Simulation summary

bare CoSi2(111), ending in a Si-Co-Si trilayer, ordered monolayer of the carboxylic acid C5H10O2 (R-COOH → RCOO* + ½ H2, R = butyl), areal density 4.1 nm⁻², 2-molecule supercell
functional: r²SCAN+rVV10 on rev-vdW-DF2 geometries
remark: this kind of calculation missed its lab check; such changes were mostly too negative
change in work function on coating: -2.82 eV

bare tetragonal SrTiO3(001), TiO2-ended, ordered monolayer of the thiol C18H38S (R-SH → RS* + H*, R = octadecyl, H* on a surface anion), areal density 4.95 nm⁻², 3-molecule supercell
functional: BEEF-vdW on rev-vdW-DF2 geometries
remark: this kind of calculation missed its lab check; such changes were mostly too negative; protons moved, so the layer isn't quite the equation's product
change in work function on coating (the step in the vacuum level, with no band bending): -0.22 eV

bare Ag(111) surface, ordered monolayer of the alkyne C8H6 (R-C≡CH → RCC* + ½ H2, R = phenyl), areal density 3.97 nm⁻², 2-molecule supercell
functional: BEEF-vdW on rev-vdW-DF2 geometries
remark: this kind of calculation missed its lab check; such changes were mostly too negative
change in work function on coating: -1.02 eV

bare rutile TiO2(110), ordered monolayer of the thiol C11H24S (R-SH → RS* + H*, R = undecyl, H* on a surface anion), areal density 2.61 nm⁻², 1-molecule supercell
functional: BEEF-vdW on rev-vdW-DF2 geometries
remark: this kind of calculation missed its lab check; sensitive to the slab's thickness; such changes were mostly too negative
change in work function on coating (the step in the vacuum level, with no band bending): -0.61 eV

Si(111), with one OH on each top Si atom, ordered monolayer of the silanetriol C18H40O3Si (O-H* + R-Si(OH)3 → O-Si(OH)2R* + H2O, R = octadecyl), 3.91 molecules per nm², 2 per cell
functional: r²SCAN+rVV10 on rev-vdW-DF2 geometries
remark: this kind of calculation missed its lab check; such changes were mostly too negative; the silanes aren't cross-linked
change in work function on coating (the step in the vacuum level, with no band bending): 0.21 eV

clean θ-TaN(0001) slab terminated in Ta, ordered monolayer of the thiol C10H5F17S (R-SH → RS* + ½ H2, R = 1H,1H,2H,2H-perfluorodecyl), areal density 3.36 nm⁻², 1-molecule supercell
functional: rev-vdW-DF2
remark: this kind of calculation missed its lab check; such changes were mostly too negative
change in work function on coating: -0.60 eV

uncovered (10-10) surface of hexagonal wurtzite-type ZnO, ordered monolayer of the thiol C6H5F9S (R-SH → RS* + H*, R = 1H,1H,2H,2H-perfluorohexyl, H* on a surface anion), areal density 2.39 nm⁻², 2-molecule supercell
functional: optB88-vdW on rev-vdW-DF2 geometries
remark: this kind of calculation missed its lab check; such changes were mostly too negative
change in work function on coating (the step in the vacuum level, with no band bending): -0.06 eV

clean β-Mo2N-structure W2N(001), tetragonal phase, ordered monolayer of the amine C18H39N (R-NH2 → RNH2*, R = octadecyl), areal density 5.46 nm⁻², 1-molecule supercell
functional: rev-vdW-DF2
remark: this kind of calculation missed its lab check; such changes were mostly too negative; its size may be too small, as electrons can leak through the layer
change in work function on coating: -2.56 eV

bare Cu(110) surface, ordered monolayer of the amine C4H11N (R-NH2 → RNH2*, R = butyl), areal density 4.46 nm⁻², 2-molecule supercell
functional: r²SCAN+rVV10 on rev-vdW-DF2 geometries
remark: this kind of calculation missed its lab check; such changes were mostly too negative; a thicker slab binds a little more weakly
change in work function on coating: -2.52 eV

clean monoclinic ZrO2(-111), ordered monolayer of the alcohol C10H5F17O (R-OH → RO* + H*, R = 1H,1H,2H,2H-perfluorodecyl, H* on a surface anion), areal density 2.25 nm⁻², 1-molecule supercell
functional: optB88-vdW on rev-vdW-DF2 geometries
remark: this kind of calculation missed its lab check; such changes were mostly too negative
change in work function on coating (the step in the vacuum level, with no band bending): -1.02 eV

hydroxylated rutile SnO2(110), with 4.7 terminal OH and 4.7 bridging OH per nm², ordered monolayer of the aminosilane C12H29NSi (O-H* + R-SiMe2(NMe2) → O-SiMe2R* + HNMe2, R = octyl), areal density 3.11 nm⁻², 2-molecule supercell
functional: optB88-vdW on rev-vdW-DF2 geometries
remark: this kind of calculation missed its lab check; sensitive to the slab's thickness; such changes were mostly too negative
change in work function on coating (the step in the vacuum level, with no band bending): -0.39 eV

bare Co(0001) surface, ordered monolayer of the phosphonic acid C6H6F9O3P (R-PO(OH)2 → RPO3H* + ½ H2, R = 1H,1H,2H,2H-perfluorohexyl), areal density 3.17 nm⁻², 1-molecule supercell
functional: BEEF-vdW on rev-vdW-DF2 geometries
remark: this kind of calculation missed its lab check; such changes were mostly too negative
change in work function on coating: -0.06 eV

bare Ta(110) surface, ordered monolayer of the thiol C12H23F3S (R-SH → RS* + ½ H2, R = 12,12,12-trifluorododecyl), areal density 3.72 nm⁻², 2-molecule supercell
functional: optB88-vdW on rev-vdW-DF2 geometries
remark: this kind of calculation missed its lab check; such changes were mostly too negative; noisy by about 0.05 eV
change in work function on coating: -1.14 eV

4H-SiC(0001), with one OH on each top Si atom, ordered monolayer of the aminosilane C6H17NSi (O-H* + R-SiMe2(NMe2) → O-SiMe2R* + HNMe2, R = ethyl), 2.04 molecules per nm², 1 per cell
functional: rev-vdW-DF2
remark: this kind of calculation missed its lab check; on the hexagonally stacked one of this polytype's two terraces; such changes were mostly too negative; the uncoated slab has two close forms, which differ in work function
change in work function on coating (the step in the vacuum level, with no band bending): 0.03 eV

clean β-Ga2O3(010), ordered monolayer of the carboxylic acid C5H10O2 (R-COOH → RCOO* + H*, R = butyl, H* on a surface anion), areal density 2.91 nm⁻², 2-molecule supercell
functional: optB88-vdW on rev-vdW-DF2 geometries
remark: this kind of calculation missed its lab check; such changes were mostly too negative
change in work function on coating (the step in the vacuum level, with no band bending): -1.69 eV

hydroxylated α-Al2O3(0001) (15.3 bridging OH/nm²), ordered monolayer of the aminosilane C16H34F3NSi (O-H* + R-SiMe2(NMe2) → O-SiMe2R* + HNMe2, R = 12,12,12-trifluorododecyl), areal density 3.41 nm⁻², 2-molecule supercell
functional: rev-vdW-DF2
remark: this kind of calculation missed its lab check; such changes were mostly too negative
change in work function on coating (the step in the vacuum level, with no band bending): 2.14 eV

clean β-Mo2N(001), ordered monolayer of the amine C6H7N (R-NH2 → RNH2*, R = phenyl), areal density 3.69 nm⁻², 2-molecule supercell
functional: r²SCAN+rVV10 on rev-vdW-DF2 geometries
remark: this kind of calculation missed its lab check; r2SCAN+rVV10's magnetism here may be an artefact; such changes were mostly too negative; a ring has leant over, and binds through its carbons
change in work function on coating: -1.26 eV

bare Mo(110), ordered monolayer of the carboxylic acid C12H22O2 (R-COOH → RCOO* + ½ H2, R = undec-10-enyl), 3.58 molecules per nm², 1 per cell
functional: optB88-vdW on rev-vdW-DF2 geometries
remark: this kind of calculation missed its lab check; such changes were mostly too negative; noisy by about 0.05 eV; a carboxylate has bent over, and binds through its carbon too
change in work function on coating: -0.55 eV

bare Ir(111) surface, ordered monolayer of the phosphonic acid C6H7O3P (R-PO(OH)2 → RPO3* + H2, R = phenyl), areal density 3.93 nm⁻², 2-molecule supercell
functional: BEEF-vdW on rev-vdW-DF2 geometries
remark: this kind of calculation missed its lab check; such changes were mostly too negative
change in work function on coating: -1.68 eV

clean RuAl(110) surface, ordered monolayer of the phosphonic acid C6H6F9O3P (R-PO(OH)2 → RPO3H* + ½ H2, R = 1H,1H,2H,2H-perfluorohexyl), areal density 2.28 nm⁻², 2-molecule supercell
functional: optB88-vdW on rev-vdW-DF2 geometries
remark: this kind of calculation missed its lab check; r2SCAN+rVV10's magnetism here may be an artefact; such changes were mostly too negative; noisy by about 0.05 eV
change in work function on coating: -0.16 eV

bare Pd(111) surface, ordered monolayer of the phosphonic acid C4H11O3P (R-PO(OH)2 → RPO3H* + ½ H2, R = butyl), areal density 5.09 nm⁻², 1-molecule supercell
functional: optB88-vdW on rev-vdW-DF2 geometries
remark: this kind of calculation missed its lab check; r2SCAN+rVV10's magnetism here may be an artefact; such changes were mostly too negative; noisy by about 0.05 eV
change in work function on coating: -1.67 eV

bare Rh(111) surface, ordered monolayer of the amine C6H7N (R-NH2 → RNH2*, R = phenyl), areal density 3.22 nm⁻², 1-molecule supercell
functional: rev-vdW-DF2
remark: this kind of calculation missed its lab check; such changes were mostly too negative
change in work function on coating: -2.15 eV

clean RuO2(110) surface, ordered monolayer of the amine C18H39N (R-NH2 → RNH2*, R = octadecyl), areal density 2.55 nm⁻², 1-molecule supercell
functional: BEEF-vdW on rev-vdW-DF2 geometries
remark: this kind of calculation missed its lab check; r2SCAN+rVV10's magnetism here may be an artefact; such changes were mostly too negative; without spin, though the layer may be magnetic
change in work function on coating: -1.75 eV

bare AlN(10-10), ordered monolayer of the sulfonic acid C12H26O3S (R-SO3H → RSO3* + H*, R = dodecyl, H* on a surface anion), 4.32 molecules per nm², 2 per cell
functional: optB88-vdW on rev-vdW-DF2 geometries
remark: this kind of calculation missed its lab check; such changes were mostly too negative
change in work function on coating (the step in the vacuum level, with no band bending): -0.61 eV